Simulation summary

Formula  Space group  System  experiment  Functional  Remark  Result
Ti$_{2}$Ag  I4/mmm, #139  -1% uniaxial strain along [100]  -  PBEsol+DMFT  -  calculated bandgap energy 0.00 eV
LaPdZn$_{2}$Al  Imm2, #44  -  -  MACE-MPA-0 (machine-learned potential)  -  mean atomic volume 20.0 Å3/atom
CdZn$_{5}$S$_{4}$Se$_{2}$  P3m1, #156  +1.12% shear strain between [11-20] and [1-100]  -  Stillinger-Weber (force field)  -  softest optical mode frequency at q = 0 (negative if unstable) 40.24 cm⁻¹
HgCd$_{4}$STe$_{4}$  R3m, #160  +1.6% biaxial strain in the (0001) plane, other dimensions held  -  r2SCAN  -  average nearest-neighbor distance 2.777 Å; smallest first-neighbour distance of mercury 2.846 Å; maximum first-shell bond length around mercury 2.855 Å
GdIrSi3  I4mm  -  -  PET-OMat-S (machine-learned potential)  without LO-TO splitting  highest phonon wavenumber at q = 0 (without LO–TO splitting) 406 cm⁻¹
MgHgS$_{2}$  P3m1, #156  +2.25% uniaxial strain along [1-100]  -  HSE06  -  mean atomic volume 24.5 Å3/atom
BF$_{2}$  P2$_{1}$/c, #14  at 2 GPa  -  HSE06+D3  doubtful: it relaxed to a cell whose proportions differ from the given one's by over 8%  calculated E$_{g}$ (direct) 6.903 eV
RhAs  Pnma  -  -  r2SCAN+rVV10  -  heat of formation -0.53 eV atom⁻¹
HgZn$_{3}$STe$_{3}$  P3m1, #156  -  -  r2SCAN  -  mean atomic volume 27.9 Å3/atom
MgScZr  P4/nmm  -  -  HISS  -  N(E) within ~0.2 eV of E$_{F}$ 0.550 states/eV per atom
trigonal K4 O6 S1 Se1  P3m1  -  -  r2SCAN+D3(BJ)  -  CBM effective mass 1.74 m₀
hexagonal magnesium diboride  -  +3% uniaxial strain along [11-20]  -  mBEEF  -  N(E) within ~0.2 eV of E$_{F}$ 0.215 states/eV per atom; average Fermi velocity 8.648 10⁵ m/s; total energy per atom referenced to zero strain 10.84 meV per atom; uniaxial tensile stress (negative in compression) 12.71 GPa
Pb6SSe5  C2/m  -  -  HSE06  -  calculated E$_{g}$ (direct) 0.707 eV
AlB$_{2}$N$_{3}$  Cm, #8  +2% biaxial strain in the (001) plane  -  r2SCAN+rVV10  -  total energy per atom referenced to zero strain 11.03 meV per atom; mean in-plane stress (negative in compression) 10.32 GPa
Sc2O  P63mc  -  -  HSE06  -  N(E) within ~0.2 eV of E$_{F}$ 0.674 states/eV per atom
SrCaAuSb  F-43m, #216  -  -  r2SCAN  -  bulk modulus B 45 GPa
HfNiSi  I4/mmm, #139  -  -  PBEsol+DMFT  -  calculated bandgap energy 0.00 eV
In4P2AsSb  I-42m  -  -  GFN1-xTB (tight binding)  -  softest optical mode frequency at q = 0 (negative if unstable) 13.88 cm⁻¹
ZrV$_{2}$TaN$_{4}$  P2/m, #10  -  -  SevenNet-0 (machine-learned potential)  -  mean atomic volume 10.1 Å3/atom
BaAg$_{2}$SeTe  P3m1, #156  -  -  HSE06  -  calculated bandgap energy 1.35 eV
Cu2In4BiSbTe4  C222  -  -  r2SCAN0  -  calculated bandgap energy 1.17 eV
Cs$_{2}$TiCl$_{6}$ (cesium hexachlorotitanate)  Fm-3m, #225  -  formation enthalpy -1797 kJ/mol  WC  -  heat of formation -1.92 eV atom⁻¹
NbAu4  I4/m  -  -  WC  -  N(E) within ~0.2 eV of E$_{F}$ 0.921 states/eV per atom
Sn$_{2}$GeSTe$_{2}$  P3m1, #156  -  -  LDA  doubtful: it includes the strain energy of another functional's geometry  heat of formation -0.24 eV atom⁻¹